Computed values

* EuZn7Ni8(CN)32 (I-42m, tetragonal): HSEsol ΔHf 0.15 eV/atom
* NaSr2YCu2Zn2 (P-6m2, hexagonal): r2SCAN+rVV10 ΔHf -0.17 eV/atom